Rb2CdSnO4 (I-4)
functional: DFT-r2SCAN
average electron effective mass: 0.38 m_e